Q: What does PBEsol give for Ta on Al's site in B2 NiAl (space group Pm-3m) (remark: not checked against measurements)?
A: The ΔE_f at a hydrostatic volume change ΔV/V_0 = -1.5% is 108 meV, the ΔE_f at a hydrostatic volume change ΔV/V_0 = +1.5% is -101 meV, the formation energy relative to the unstrained crystal at -2% biaxial strain in the (001) plane is 112 meV, the formation energy relative to the unstrained crystal at +2% biaxial strain in the (001) plane is -77 meV, the ΔE^f (σ ∥ [100], ε = -1%) is 16 meV and the ΔE^f (σ ∥ [100], ε = +1%) is -13 meV.

Q: What does r2SCAN give for H at an interstitial site in amorphous In-Ga-Zn oxide (In:Ga:Zn = 2:3:1 at. ratio) (charge -1, H bonded to an O whose neighbours are Ga at 2.18 Å, In at 2.21 Å, In at 2.45 Å, next O at 2.47 Å from the H) (remark: a learned potential made the glass; this method's wavenumbers just missed their lab check)?
A: The harmonic O-H stretching frequency is 3670 cm-1, the O-H bond length is 0.971 Å and the Bader charge of H is 0.57 e.